Simulation summary

Task: estimate the LDA result for triclinic Cs-Rb-Hg compound CsRbHg2 in P-1, No. 2 (remark: doubtful: it includes the strain energy of another functional's geometry).
Answer: alloy formation enthalpy from the P-1 parent compounds CsHg and RbHg 1.220 meV atom⁻¹